First-principles data

Formula & Space group & Case & Functional & Shortest Er–As bond length, q = 0 [angstrom] & Erbium displacement from the lattice site in the 0 charge state [angstrom] \\
\hline
cubic InAl$_{3}$As$_{4}$ & #215 & Er substitutional on Al (ErAl), an ordered alloy & DD-RSH-CAM & 2.75 & 0.03 \\